[PBEsol ΔSCF on r2SCAN geometries] monoclinic HfO2, defect pair of a Mg-on-Hf substitution and a Mg-on-Hf substitution, charge -2, atom: O with 1 O at 1.49 Å, 1 Mg at 2.04 Å and 1 Hf at 2.20 Å, 2.0 Å from the defect (remark: such values missed their lab check; less sure, as charge may have moved towards the hole): core-level O 1s binding-energy shift (relative to the same site in the perfect crystal) = 1.61 eV, core-level O 1s binding-energy shift (relative to the mean over O's sites in the perfect crystal) = 1.37 eV
[rev-vdW-DF2] (101) surface of α-cristobalite SiO2 with 4.9 Q³ silanols/nm², band of the torsion of OH bonded to Hf (one mode per cell) at the reacting site after the step Hf-O-H* + SiMe3(NMe2) → Hf-O-SiMe3* + HNMe2 (earlier: HfCl4 binds at O-H and loses Cl as HCl, then H2O replaces the grafted group's Cl with OH, releasing HCl (three times)), 1.6 nm² supercell (remark: such values missed their lab check in r2SCAN+rVV10; another conformer than in r2SCAN+rVV10; the product may have lower forms; less sure, as it couples to atoms that were held): harmonic wavenumber = 445 cm-1